Relaxed structures from a DFT study of these cases:
- an O vacancy with added NH near the interface of amorphous La2O3 on amorphous SiO2
- an O vacancy near the interface of amorphous La2O3 on amorphous SiO2

They can include metastable forms and reference structures, such as a clean host or a free molecule. Learned potentials proposed many of the starting structures, and made any amorphous part.

A periodic cell (HLa36NO123Si35), relaxed in r2SCAN:
196
Lattice="11 0 0 0 11 0 0 0 26.0342" pbc="T T T"
Si 1.349 3.883 0.071
La 4.894 10.426 0.058
O 5.718 8.072 0.269
O 0.919 8.184 0.349
La 1.322 0.85 0.467
O 7.395 10.824 0.57
O 9.957 0.43 0.8
La 8.694 2.973 0.756
O 2.716 3.338 0.833
O 0.1 3.287 0.912
La 10.306 6.424 0.903
O 3.006 10.434 1.074
La 2.791 7.004 1.381
O 6.096 3.245 1.526
O 8.756 4.968 2.17
O 5.376 10.527 2.425
La 7.236 8.954 2.459
O 0.875 6.057 2.598
O 9.52 8.289 2.591
O 8.591 2.017 2.828
La 6.445 5.284 2.799
O 1.261 0.877 2.92
O 4.088 5.713 2.916
La 10.03 0.013 3.278
La 2.705 3.797 3.321
La 6.34 1.505 3.417
O 2.669 8.267 3.389
La 3.131 10.602 3.469
O 4.052 2.168 4.049
O 6.39 7.463 4.024
La 9.647 3.879 4.183
La 0.194 7.546 4.227
O 7.88 10.264 4.346
O 6.962 3.978 4.543
O 0.998 3.589 4.887
O 10.078 1.631 5.024
La 4.002 7.146 4.952
O 0.262 9.824 4.984
O 3.584 4.903 5.582
O 10.028 5.758 5.606
La 1.18 1.446 5.828
O 6.226 1.351 5.774
O 3.018 10.576 5.904
O 1.824 7.331 6.138
La 7.41 8.524 6.073
La 5.319 3.459 6.187
La 8.405 1.008 6.45
La 1.461 5.054 6.771
O 5.246 8.167 6.839
La 1.307 9.411 7.058
O 8.722 3.088 7.567
O 7.376 10.279 7.641
La 4.842 10.575 7.632
O 10.561 0.29 7.739
O 1.496 2.727 7.74
La 8.834 5.599 7.753
O 8.927 7.933 7.77
O 6.287 4.973 7.985
O 5.027 2.023 8.306
O 10.936 5.173 8.597
O 2.694 10.334 8.609
O 2.92 5.269 8.839
La 4.808 6.713 8.98
La 9.335 9.848 9.132
La 10.517 2.717 9.185
La 6.997 3.015 9.269
La 3.138 2.801 9.428
O 5.019 9.117 9.745
O 8.728 1.358 10.067
O 8.602 4.574 10.09
La 1.189 5.923 10.443
O 0.281 8.747 10.427
O 1.153 3.552 10.732
La 2.663 9.733 10.749
O 6.081 6.5 11.017
O 3.12 7.25 11.018
O 2.809 1.159 11.111
H 5.163 0.428 11.449
O 8.544 9.758 11.361
La 6.406 8.792 11.528
O 6.542 2.766 11.602
O 4.079 3.894 11.599
La 7.993 5.299 12.104
N 5.629 0.015 12.257
La 8.281 1.068 12.255
Si 5.339 3.369 12.49
O 10.648 6.282 12.604
La 10.298 8.76 12.605
La 2.008 2.567 12.657
La 4.174 6.204 12.764
O 10.953 1.479 12.86
O 1.586 9.613 13.009
O 8.785 3.329 13.234
O 1.913 5.083 13.167
O 5.909 4.647 13.293
O 8.162 7.589 13.307
O 4.663 2.259 13.521
Si 4.979 0.647 13.669
Si 0.546 5.657 13.807
O 5.652 7.829 13.785
O 9.598 10.652 14.01
O 3.547 0.057 14.184
Si 10.654 0.821 14.315
Si 2.166 10.213 14.373
Si 7.095 7.776 14.523
O 10.715 4.525 14.637
Si 9.441 3.487 14.687
O 6.179 0.49 14.771
O 0.951 6.872 14.88
O 1.073 0.283 14.988
O 10 2.046 15.229
O 7.344 9.164 15.346
O 3.522 6.397 15.41
O 2.518 8.952 15.351
O 7.331 6.592 15.628
O 8.277 4.105 15.665
Si 2.223 7.414 15.725
Si 6.73 10.519 15.945
O 5.624 4.747 16.206
Si 7.223 5.146 16.327
Si 4.22 5.434 16.585
O 7.856 0.304 16.803
O 3.079 4.332 16.933
O 5.452 10.204 16.891
O 2.076 7.382 17.34
O 0.971 2.885 17.736
O 7.609 5.177 17.922
O 4.454 6.421 17.85
Si 8.301 1.146 18.097
O 9.909 1.332 18.164
O 7.583 2.597 18.161
Si 2.377 3.55 18.165
Si 3.314 7.447 18.403
Si 5.191 9.887 18.444
O 3.421 2.402 18.61
O 3.918 8.918 18.561
Si 10.761 2.567 18.773
O 9.766 3.849 18.901
Si 8.142 3.96 18.854
O 6.548 9.2 19.047
O 4.838 0.252 19.245
O 1.959 4.545 19.383
O 7.861 0.411 19.462
Si 3.765 1.329 19.769
O 2.825 6.953 19.835
Si 7.601 9.941 20.039
O 2.424 0.558 20.246
O 0.376 2.207 20.239
O 9.045 9.229 20.252
O 7.614 4.075 20.381
Si 2.494 5.542 20.535
O 4.392 2.185 20.997
Si 1.107 1.023 21.085
O 3.838 4.843 21.091
O 0.326 8.221 21.222
O 0.047 10.819 21.179
Si 10.255 9.426 21.338
O 6.791 10.088 21.421
O 1.47 5.932 21.74
Si 4.391 3.548 21.864
Si 7.451 3.819 21.964
Si 1.325 7.481 22.266
O 2.855 8.082 22.262
O 8.005 2.359 22.449
O 5.877 3.873 22.361
O 1.65 1.54 22.521
O 8.158 4.997 22.796
O 9.536 9.417 22.775
Si 6.284 10.082 22.919
O 4.732 9.683 23.145
O 3.497 3.34 23.202
Si 3.86 8.347 23.481
O 6.365 0.557 23.573
Si 2.458 2.187 23.774
O 4.907 7.174 23.825
O 0.807 7.753 23.77
O 7.158 9.032 23.779
Si 7.558 1.65 23.853
O 8.977 7.122 24.019
Si 8.743 8.699 23.96
Si 8.312 5.654 24.266
O 8.791 0.837 24.544
O 1.35 2.969 24.687
O 0.963 10.324 24.741
O 3.374 1.325 24.789
O 6.999 2.718 24.894
O 3.027 8.629 24.858
O 6.866 5.919 24.994
Si 1.322 8.807 24.964
O 9.228 4.874 25.292
Si 5.529 6.803 25.309
O 9.18 9.299 25.393
La 4.866 3.475 25.7
O 1.362 5.46 25.921
Si 8.828 10.831 25.87
O 4.541 5.753 26.029

A periodic cell (HLa36NO123Si35, charge +1, net moment 1 μB), relaxed in r2SCAN:
196
Lattice="11 0 0 0 11 0 0 0 26.0342" pbc="T T T"
O 4.575 5.76 0.045
La 4.899 10.436 0.046
Si 1.359 3.887 0.059
O 5.744 8.081 0.287
O 0.919 8.19 0.354
La 1.337 0.855 0.459
O 7.41 10.833 0.584
La 8.71 2.975 0.744
O 9.969 0.452 0.796
O 2.73 3.344 0.818
O 0.113 3.304 0.917
La 10.317 6.419 0.867
O 3.013 10.43 1.079
La 2.795 7.027 1.368
O 6.077 3.252 1.525
O 8.757 4.979 2.158
O 5.378 10.548 2.427
La 7.239 8.972 2.452
O 0.883 6.075 2.579
O 9.518 8.32 2.587
O 8.579 2.028 2.837
La 6.431 5.312 2.75
O 1.282 0.902 2.937
O 4.081 5.732 2.933
La 10.032 0.028 3.256
La 2.693 3.829 3.28
La 6.324 1.539 3.382
O 2.662 8.281 3.387
La 3.141 10.593 3.458
O 6.378 7.484 4.028
O 4.027 2.213 4.094
La 9.62 3.897 4.169
La 0.186 7.569 4.185
O 7.898 10.264 4.372
O 6.931 4.018 4.517
O 0.979 3.637 4.839
O 0.276 9.854 4.946
O 10.104 1.647 5.015
La 3.987 7.146 4.95
O 3.549 4.928 5.607
O 10.021 5.762 5.627
La 1.233 1.491 5.724
O 6.242 1.378 5.752
O 3.019 10.611 5.934
La 5.291 3.454 6.132
O 1.79 7.354 6.113
La 7.383 8.516 6.059
La 8.403 0.977 6.389
La 1.397 5.098 6.719
O 5.235 8.152 6.869
La 1.273 9.438 7.022
O 8.723 3.059 7.555
O 1.527 2.742 7.694
O 7.362 10.289 7.659
La 4.799 10.569 7.667
O 10.541 0.275 7.782
La 8.807 5.574 7.756
O 8.867 7.908 7.786
O 6.237 4.932 8.018
O 4.986 1.997 8.307
O 10.913 5.138 8.606
O 2.666 10.195 8.647
O 2.883 5.323 8.829
La 4.828 6.712 8.962
La 10.528 2.647 9.107
La 9.267 9.832 9.108
La 7 2.952 9.235
La 3.168 3.008 9.322
O 5.003 9.085 9.783
O 8.75 1.33 10.07
O 8.56 4.552 10.083
La 1.109 5.957 10.436
O 0.322 8.531 10.477
O 1.209 3.442 10.711
La 2.621 9.518 10.745
O 6.077 6.514 11.039
O 3.099 7.191 11.04
O 3.088 1.103 11.109
H 4.034 0.943 11.25
O 8.552 9.727 11.359
La 6.397 8.789 11.546
O 6.5 2.686 11.573
O 4.075 3.895 11.602
La 8.004 5.29 12.093
La 8.284 1.057 12.25
N 5.69 10.993 12.388
Si 5.344 3.348 12.47
O 10.62 6.242 12.62
La 10.272 8.728 12.637
La 2.012 2.68 12.688
La 4.197 6.186 12.786
O 0.075 1.506 12.924
O 1.566 9.647 13.001
O 8.795 3.305 13.222
O 1.897 5.075 13.171
O 5.934 4.612 13.271
O 8.153 7.576 13.319
O 4.633 2.252 13.502
Si 4.957 0.664 13.772
Si 0.526 5.642 13.826
O 5.643 7.823 13.791
O 9.601 10.681 13.949
O 3.501 0.092 14.219
Si 10.67 0.817 14.341
Si 2.14 10.203 14.39
Si 7.086 7.775 14.534
O 10.729 4.481 14.641
Si 9.429 3.468 14.687
O 6.124 0.535 14.896
O 0.937 6.859 14.884
O 1.028 0.207 15.065
O 9.973 2.026 15.239
O 2.538 8.915 15.309
O 7.336 9.19 15.307
O 3.509 6.364 15.409
O 8.265 4.118 15.639
O 7.316 6.605 15.65
Si 2.222 7.394 15.726
Si 6.721 10.501 16
O 5.62 4.745 16.201
Si 7.217 5.146 16.334
Si 4.213 5.417 16.599
O 7.864 0.264 16.844
O 3.078 4.311 16.944
O 5.454 10.127 16.93
O 2.074 7.386 17.337
O 0.973 2.862 17.741
O 7.613 5.159 17.922
O 4.442 6.413 17.854
Si 8.307 1.127 18.128
O 9.914 1.312 18.181
O 7.588 2.578 18.166
Si 2.378 3.524 18.179
Si 3.301 7.434 18.419
Si 5.191 9.853 18.492
O 3.427 2.379 18.615
O 3.909 8.897 18.611
Si 10.765 2.551 18.784
O 9.769 3.832 18.907
Si 8.145 3.944 18.86
O 6.551 9.174 19.093
O 4.848 0.235 19.263
O 1.954 4.514 19.398
O 7.863 0.398 19.492
Si 3.772 1.313 19.781
O 2.793 6.927 19.837
Si 7.61 9.926 20.069
O 0.382 2.192 20.248
O 2.432 0.542 20.257
O 9.053 9.212 20.27
O 7.61 4.066 20.384
Si 2.483 5.518 20.547
O 4.397 2.176 21.006
Si 1.113 1.007 21.092
O 3.839 4.834 21.093
O 0.339 8.207 21.233
O 0.053 10.804 21.191
Si 10.267 9.41 21.351
O 6.805 10.085 21.452
O 1.47 5.91 21.761
Si 4.394 3.542 21.867
Si 7.45 3.817 21.968
Si 1.334 7.463 22.277
O 2.869 8.055 22.278
O 5.877 3.87 22.374
O 1.657 1.527 22.527
O 8.002 2.357 22.454
O 8.155 5.001 22.796
O 9.547 9.401 22.79
Si 6.292 10.072 22.944
O 3.5 3.335 23.208
O 4.741 9.668 23.171
Si 3.869 8.329 23.498
O 6.365 0.55 23.6
Si 2.462 2.179 23.774
O 0.814 7.749 23.78
O 7.168 9.025 23.806
Si 7.561 1.647 23.858
O 4.916 7.159 23.854
Si 8.754 8.694 23.979
O 8.989 7.116 24.055
Si 8.32 5.645 24.269
O 8.798 0.836 24.545
O 1.35 2.96 24.688
O 0.977 10.327 24.747
O 3.379 1.321 24.795
O 7.01 2.716 24.904
O 3.033 8.618 24.873
O 6.88 5.907 25.016
Si 1.327 8.808 24.966
O 9.243 4.854 25.281
Si 5.552 6.805 25.334
O 9.195 9.303 25.409
La 4.876 3.487 25.668
O 1.378 5.465 25.907
Si 8.838 10.836 25.872

A periodic cell (HLa36NO123Si35, charge +1, net moment 1 μB), relaxed in r2SCAN:
196
Lattice="11 0 0 0 11 0 0 0 26.0342" pbc="T T T"
O 4.586 5.753 0.021
La 4.906 10.409 0.027
Si 1.383 3.872 0.114
O 5.78 8.068 0.264
O 0.954 8.161 0.373
La 1.366 0.829 0.482
O 7.433 10.864 0.613
La 8.748 2.977 0.686
O 10.01 0.415 0.793
O 2.75 3.336 0.884
La 10.335 6.413 0.877
O 0.128 3.301 0.966
O 3.038 10.423 1.087
La 2.813 6.947 1.389
O 6.09 3.207 1.532
O 8.748 4.991 2.127
La 7.257 8.905 2.395
O 5.408 10.487 2.388
O 0.874 5.974 2.625
O 9.547 8.307 2.61
O 8.682 2.028 2.756
La 6.483 5.219 2.838
O 4.105 5.654 2.942
O 1.342 0.857 2.994
La 6.47 1.446 3.265
La 10.064 10.982 3.271
La 2.773 3.748 3.368
O 2.671 8.229 3.396
La 3.197 10.546 3.487
O 6.413 7.437 4.005
La 9.782 3.881 4.072
O 4.225 2.127 4.212
La 0.204 7.516 4.227
O 7.875 10.361 4.252
O 7.038 3.824 4.551
O 1.074 3.53 4.881
O 10.056 1.646 5.005
La 4.016 7.137 4.965
O 0.172 9.777 5.058
O 5.87 1.135 5.613
O 3.626 4.87 5.587
O 10.085 5.711 5.579
La 1.133 1.374 5.888
O 2.927 10.508 5.891
La 7.401 8.616 6.02
La 5.357 3.501 6.205
O 1.846 7.311 6.16
La 8.361 1.133 6.391
La 1.466 5.019 6.78
O 5.239 8.225 6.792
La 1.24 9.336 7.093
O 7.347 10.403 7.539
O 8.626 3.118 7.568
La 4.758 10.569 7.603
O 10.401 0.439 7.674
La 8.825 5.638 7.723
O 8.895 7.994 7.702
O 1.464 2.717 7.751
O 6.277 5.032 7.947
O 5.058 2.07 8.237
O 10.918 5.179 8.574
O 2.594 10.433 8.578
O 2.913 5.237 8.829
La 4.777 6.728 8.986
La 9.259 9.933 9.104
La 10.471 2.735 9.181
La 6.963 3.084 9.315
La 3.121 2.763 9.421
O 4.959 9.143 9.706
O 8.682 1.401 10.076
O 8.576 4.639 10.078
O 0.229 8.89 10.345
La 1.191 5.875 10.451
O 1.142 3.529 10.707
La 2.599 9.765 10.726
O 6.038 6.522 10.999
O 3.077 7.258 10.983
O 2.81 1.161 11.114
O 8.48 9.779 11.317
H 5.129 0.447 11.458
La 6.354 8.818 11.527
O 6.515 2.79 11.624
O 4.051 3.903 11.585
La 7.968 5.335 12.12
N 5.611 0.043 12.262
La 8.233 1.088 12.27
Si 5.303 3.392 12.498
O 10.622 6.318 12.589
La 10.258 8.795 12.556
La 1.993 2.574 12.666
O 10.947 1.487 12.842
La 4.139 6.231 12.764
O 1.554 9.61 12.986
O 1.878 5.105 13.115
O 8.766 3.352 13.212
O 5.867 4.68 13.288
O 8.127 7.625 13.279
O 4.627 2.28 13.526
Si 4.947 0.666 13.675
Si 0.522 5.681 13.788
O 5.625 7.844 13.772
O 9.567 10.665 13.968
O 3.505 0.073 14.158
Si 10.631 0.826 14.293
Si 2.136 10.209 14.354
Si 7.071 7.798 14.511
O 10.705 4.529 14.604
Si 9.425 3.5 14.667
O 6.139 0.507 14.781
O 0.941 6.872 14.873
O 1.036 0.268 14.973
O 9.974 2.052 15.201
O 2.509 8.949 15.322
O 7.316 9.185 15.33
O 3.507 6.394 15.402
O 8.267 4.124 15.645
O 7.323 6.604 15.602
Si 2.212 7.416 15.72
Si 6.713 10.538 15.949
O 5.62 4.763 16.2
Si 7.217 5.162 16.318
Si 4.213 5.439 16.585
O 7.859 0.32 16.781
O 3.08 4.332 16.936
O 5.453 10.218 16.915
O 2.069 7.398 17.335
O 0.972 2.891 17.741
O 4.444 6.433 17.844
O 7.611 5.188 17.911
Si 8.303 1.156 18.081
O 7.583 2.606 18.146
O 9.91 1.343 18.156
Si 2.381 3.55 18.17
Si 3.305 7.458 18.403
Si 5.188 9.892 18.466
O 3.424 2.402 18.617
O 3.912 8.926 18.569
Si 10.759 2.577 18.775
Si 8.139 3.968 18.844
O 9.762 3.857 18.904
O 6.541 9.199 19.075
O 4.838 0.254 19.274
O 7.863 0.412 19.44
O 1.967 4.543 19.392
Si 3.766 1.337 19.783
O 2.815 6.958 19.834
Si 7.605 9.953 20.044
O 0.37 2.217 20.245
O 2.425 0.573 20.269
O 9.046 9.24 20.276
O 7.599 4.071 20.372
Si 2.491 5.548 20.539
O 4.388 2.2 21.013
Si 1.104 1.04 21.095
O 3.835 4.86 21.113
O 0.335 8.237 21.247
O 0.046 10.835 21.198
Si 10.262 9.441 21.354
O 6.806 10.134 21.432
O 1.464 5.934 21.744
Si 4.391 3.563 21.876
Si 7.449 3.816 21.954
Si 1.331 7.479 22.278
O 2.868 8.066 22.279
O 7.994 2.351 22.444
O 5.879 3.883 22.378
O 1.641 1.559 22.54
O 8.177 4.988 22.783
O 9.554 9.434 22.8
Si 6.293 10.082 22.922
O 3.504 3.347 23.225
O 4.745 9.671 23.157
Si 3.88 8.327 23.488
O 6.37 0.545 23.613
Si 2.465 2.188 23.787
O 4.933 7.158 23.836
O 0.827 7.742 23.793
O 7.166 9.023 23.774
Si 7.562 1.648 23.852
O 8.993 7.125 24.021
Si 8.751 8.702 23.965
Si 8.34 5.649 24.246
O 8.803 0.854 24.561
O 1.371 2.953 24.738
O 3.388 1.323 24.799
O 0.997 10.307 24.776
O 7.013 2.727 24.891
O 3.058 8.606 24.876
O 6.898 5.894 24.993
Si 1.353 8.787 24.983
O 9.279 4.875 25.262
Si 5.572 6.794 25.311
O 9.165 9.296 25.411
La 4.884 3.479 25.671
O 1.401 5.447 25.941
Si 8.853 10.839 25.881

A periodic cell (HLa36NO123Si35, charge +2), relaxed in r2SCAN:
196
Lattice="11 0 0 0 11 0 0 0 26.0342" pbc="T T T"
La 4.899 10.46 0.009
Si 1.383 3.881 0.063
O 4.61 5.778 0.076
O 5.755 8.111 0.277
O 0.938 8.18 0.342
La 1.349 0.851 0.456
O 7.418 10.856 0.586
La 8.734 2.979 0.716
O 9.982 0.443 0.808
O 2.751 3.342 0.829
La 10.354 6.4 0.822
O 0.128 3.323 0.927
O 3.03 10.443 1.098
La 2.818 7.045 1.365
O 6.08 3.258 1.521
O 8.772 5.007 2.144
La 7.24 8.988 2.417
O 5.396 10.569 2.425
O 0.908 6.081 2.568
O 9.54 8.415 2.629
La 6.438 5.322 2.72
O 8.62 2.055 2.827
O 1.317 0.918 2.981
O 4.083 5.729 2.951
La 10.046 0.012 3.255
La 6.368 1.555 3.343
La 2.712 3.832 3.288
O 2.695 8.297 3.396
La 3.183 10.604 3.464
O 6.394 7.499 4.004
O 4.051 2.195 4.133
La 9.628 3.934 4.15
La 0.206 7.576 4.169
O 7.903 10.319 4.352
O 6.945 4.026 4.502
O 0.985 3.661 4.835
O 10.088 1.665 5.019
La 4.011 7.15 4.956
O 0.296 9.871 4.952
O 3.567 4.92 5.624
O 10.017 5.785 5.626
O 6.252 1.369 5.729
La 1.248 1.494 5.715
La 7.421 8.542 6.019
O 2.969 10.668 6.008
O 1.789 7.363 6.087
La 5.329 3.497 6.155
La 8.415 1.01 6.399
La 1.395 5.121 6.728
O 5.278 8.2 6.826
La 1.257 9.409 7.07
O 8.689 3.08 7.569
O 7.381 10.331 7.644
O 10.538 0.235 7.744
O 1.525 2.759 7.687
La 4.838 10.542 7.699
La 8.782 5.597 7.774
O 8.863 7.933 7.784
O 6.233 4.951 8.043
O 5.013 2.027 8.284
O 10.893 5.175 8.607
O 2.764 9.88 8.665
O 2.875 5.4 8.836
La 4.851 6.786 9.007
La 10.557 2.712 9.1
La 9.239 9.837 9.158
La 7.008 2.938 9.287
La 3.193 3.065 9.317
O 5.15 9.075 9.738
O 8.85 1.355 10.059
O 8.513 4.567 10.116
La 1.127 6.02 10.456
O 0.261 8.553 10.531
O 1.18 3.533 10.706
La 2.716 9.545 10.896
O 2.854 1.198 10.954
O 6.106 6.608 11.103
O 3.154 7.215 11.102
H 3.697 0.859 11.344
O 8.496 9.813 11.411
O 4.146 3.825 11.539
O 6.478 2.374 11.597
La 6.341 8.872 11.711
La 8.038 5.37 12.143
La 8.504 1.15 12.269
N 4.666 10.543 12.313
Si 5.363 3.188 12.434
O 10.611 6.246 12.642
La 1.972 2.696 12.663
La 10.263 8.752 12.682
La 4.261 6.109 12.815
O 0.076 1.457 13.028
O 1.913 5.098 13.137
O 1.529 9.677 13.095
O 8.858 3.371 13.226
O 6.005 4.464 13.182
O 8.167 7.62 13.35
O 4.568 2.131 13.433
Si 4.729 0.498 13.7
Si 0.546 5.642 13.827
O 5.674 7.703 13.892
O 9.529 10.692 13.998
O 3.334 0.201 14.495
Si 10.626 0.78 14.453
Si 2.056 10.184 14.527
O 6.12 0.349 14.572
Si 7.126 7.755 14.604
Si 9.464 3.489 14.715
O 10.795 4.455 14.651
O 0.938 6.846 14.893
O 0.881 0.083 15.238
O 9.944 2.035 15.28
O 3.509 6.327 15.4
O 2.532 8.877 15.37
O 7.353 9.163 15.38
O 8.302 4.116 15.667
O 7.434 6.591 15.69
Si 2.225 7.347 15.749
Si 6.705 10.543 15.882
O 5.658 4.763 16.155
Si 7.253 5.141 16.363
Si 4.241 5.398 16.59
O 7.816 0.416 16.67
O 3.126 4.278 16.939
O 5.451 10.271 16.865
O 2.081 7.299 17.359
O 0.968 2.897 17.726
O 4.483 6.399 17.836
Si 8.287 1.155 18.029
O 7.609 5.165 17.953
O 9.896 1.338 18.114
O 7.567 2.599 18.166
Si 2.383 3.532 18.175
Si 3.341 7.422 18.399
Si 5.187 9.886 18.41
O 3.916 8.908 18.477
O 3.402 2.375 18.642
Si 10.757 2.554 18.757
O 9.76 3.829 18.924
Si 8.139 3.943 18.88
O 6.527 9.167 19.019
O 4.835 0.226 19.249
O 7.856 0.352 19.353
O 1.977 4.558 19.371
Si 3.767 1.297 19.787
O 2.894 6.949 19.851
Si 7.596 9.912 19.996
O 0.388 2.178 20.212
O 9.037 9.204 20.25
O 2.435 0.519 20.276
O 7.592 4.065 20.398
Si 2.523 5.536 20.533
O 4.406 2.15 21.017
Si 1.104 1.001 21.077
O 3.854 4.812 21.093
O 0.342 8.214 21.214
O 0.033 10.808 21.17
Si 10.257 9.409 21.322
O 6.801 10.107 21.39
O 1.501 5.933 21.739
Si 4.398 3.52 21.869
Si 7.445 3.82 21.978
Si 1.346 7.482 22.254
O 2.876 8.086 22.27
O 5.875 3.846 22.405
O 1.633 1.529 22.522
O 8.025 2.371 22.466
O 8.142 5.019 22.796
O 9.564 9.399 22.776
Si 6.315 10.066 22.893
O 3.498 3.321 23.212
O 4.766 9.672 23.158
Si 3.88 8.343 23.486
O 6.407 0.53 23.584
O 7.182 8.999 23.745
Si 2.456 2.163 23.764
O 0.83 7.759 23.765
Si 7.578 1.645 23.855
O 4.91 7.16 23.862
Si 8.767 8.694 23.959
O 9.022 7.118 24.074
Si 8.328 5.657 24.263
O 8.825 0.863 24.562
O 1.36 2.943 24.704
O 3.374 1.3 24.788
O 0.973 10.332 24.764
O 7.006 2.699 24.911
O 3.047 8.647 24.865
O 6.897 5.928 25.025
Si 1.339 8.811 24.953
O 9.251 4.847 25.269
Si 5.566 6.825 25.334
O 9.179 9.312 25.397
La 4.885 3.507 25.637
O 1.408 5.46 25.902
Si 8.849 10.844 25.872

A periodic cell (HLa36NO123Si35, charge +2), relaxed in r2SCAN:
196
Lattice="11 0 0 0 11 0 0 0 26.0342" pbc="T T T"
La 4.899 10.447 0.007
Si 1.385 3.872 0.097
O 4.625 5.766 0.095
O 5.771 8.099 0.286
O 0.937 8.17 0.368
La 1.343 0.837 0.455
O 7.414 10.859 0.602
La 8.736 2.973 0.712
O 9.982 0.427 0.816
O 0.131 3.294 0.949
O 2.753 3.339 0.865
La 10.338 6.404 0.852
O 3.032 10.448 1.096
La 2.813 7.003 1.384
O 6.084 3.234 1.53
O 8.763 4.998 2.15
La 7.235 8.961 2.408
O 5.397 10.534 2.421
O 0.884 6.037 2.611
La 6.437 5.29 2.743
O 9.55 8.382 2.658
O 8.637 2.042 2.814
O 1.294 0.861 3
O 4.076 5.703 2.961
La 6.396 1.526 3.331
La 2.728 3.787 3.335
La 10.039 10.981 3.265
O 2.667 8.269 3.407
La 3.197 10.595 3.468
O 6.389 7.48 3.998
O 4.073 2.129 4.125
La 9.658 3.907 4.138
La 0.212 7.536 4.218
O 7.883 10.325 4.325
O 6.965 3.967 4.503
O 1.007 3.584 4.884
O 10.056 1.641 5.026
La 4.009 7.159 4.969
O 0.258 9.834 5.032
O 3.592 4.892 5.592
O 10.046 5.758 5.603
O 6.196 1.324 5.732
La 1.178 1.42 5.833
O 2.945 10.532 5.909
La 7.427 8.548 6.011
La 5.359 3.519 6.194
O 1.821 7.334 6.161
La 8.384 1.043 6.413
La 1.456 5.042 6.784
O 5.268 8.214 6.811
La 1.24 9.365 7.119
O 8.687 3.098 7.544
O 7.382 10.33 7.61
O 10.498 0.32 7.683
O 1.462 2.72 7.739
O 8.926 7.968 7.723
La 4.848 10.55 7.657
La 8.823 5.618 7.754
O 6.301 5.004 7.954
O 5.051 2.043 8.268
O 10.93 5.184 8.601
O 2.659 10.42 8.573
O 2.933 5.248 8.82
La 4.806 6.717 9.004
La 9.298 9.882 9.146
La 10.496 2.735 9.201
La 6.998 3.005 9.287
La 3.131 2.762 9.423
O 4.993 9.154 9.702
O 8.711 1.361 10.062
O 8.608 4.576 10.063
O 0.277 8.854 10.357
La 1.211 5.886 10.474
O 1.158 3.536 10.714
La 2.619 9.757 10.742
O 6.088 6.524 10.992
O 3.128 7.253 10.979
O 2.8 1.147 11.101
H 5.157 0.44 11.448
O 8.518 9.759 11.354
O 6.537 2.776 11.597
O 4.066 3.895 11.573
La 6.395 8.803 11.562
La 7.989 5.314 12.12
N 5.631 0.032 12.253
La 8.264 1.081 12.284
Si 5.324 3.378 12.475
O 10.64 6.304 12.584
La 10.282 8.778 12.607
La 2.009 2.57 12.676
O 10.961 1.489 12.845
La 4.164 6.216 12.792
O 1.581 9.607 12.985
O 1.897 5.104 13.112
O 8.777 3.342 13.218
O 5.893 4.667 13.263
O 8.148 7.604 13.291
O 4.651 2.271 13.506
Si 4.974 0.658 13.67
Si 0.539 5.673 13.79
O 5.651 7.829 13.775
O 9.595 10.662 13.976
O 3.533 0.067 14.151
Si 10.655 0.828 14.301
Si 2.163 10.207 14.357
Si 7.094 7.786 14.529
O 10.722 4.521 14.6
Si 9.438 3.496 14.677
O 6.17 0.501 14.77
O 0.953 6.876 14.862
O 1.066 0.272 14.967
O 9.991 2.049 15.205
O 2.527 8.943 15.32
O 7.338 9.185 15.324
O 3.516 6.387 15.399
O 8.28 4.122 15.648
O 7.34 6.599 15.618
Si 2.224 7.412 15.722
Si 6.73 10.534 15.952
O 5.63 4.761 16.191
Si 7.226 5.155 16.331
Si 4.221 5.431 16.588
O 7.867 0.319 16.79
O 3.088 4.324 16.93
O 5.462 10.21 16.902
O 2.077 7.39 17.334
O 0.974 2.894 17.738
O 4.451 6.427 17.844
O 7.614 5.179 17.921
Si 8.309 1.151 18.096
O 9.916 1.341 18.16
O 7.587 2.599 18.163
Si 2.385 3.547 18.168
Si 3.314 7.454 18.404
Si 5.195 9.889 18.456
O 3.425 2.397 18.615
O 3.919 8.923 18.558
Si 10.765 2.575 18.778
O 9.767 3.853 18.915
Si 8.144 3.962 18.858
O 6.549 9.196 19.064
O 4.847 0.252 19.261
O 1.977 4.545 19.387
O 7.873 0.403 19.454
Si 3.773 1.33 19.777
O 2.826 6.959 19.838
Si 7.607 9.941 20.045
O 0.384 2.212 20.243
O 2.435 0.561 20.268
O 9.047 9.226 20.286
O 7.605 4.076 20.386
Si 2.502 5.545 20.537
O 4.397 2.192 21.009
Si 1.111 1.029 21.088
O 3.846 4.855 21.111
O 0.347 8.233 21.245
O 0.049 10.829 21.196
Si 10.269 9.432 21.352
O 6.797 10.109 21.431
O 1.48 5.931 21.747
Si 4.398 3.555 21.87
Si 7.451 3.823 21.966
Si 1.343 7.476 22.273
O 2.879 8.067 22.291
O 5.881 3.875 22.392
O 1.647 1.544 22.537
O 8.005 2.362 22.461
O 8.164 5.002 22.801
O 9.571 9.418 22.807
Si 6.308 10.064 22.928
O 3.512 3.339 23.222
O 4.76 9.662 23.198
Si 3.881 8.322 23.508
O 6.393 0.529 23.619
Si 2.469 2.182 23.775
O 0.832 7.739 23.79
O 7.182 8.998 23.774
Si 7.57 1.648 23.859
O 4.916 7.143 23.877
Si 8.768 8.693 23.974
O 9.024 7.117 24.071
Si 8.341 5.649 24.265
O 8.815 0.863 24.573
O 1.374 2.954 24.724
O 3.384 1.314 24.798
O 0.982 10.31 24.776
O 7.009 2.713 24.91
O 3.049 8.618 24.891
O 6.91 5.917 25.029
Si 1.343 8.789 24.975
O 9.267 4.853 25.279
Si 5.579 6.811 25.346
O 9.171 9.303 25.421
La 4.884 3.494 25.651
O 1.4 5.452 25.945
Si 8.842 10.841 25.882
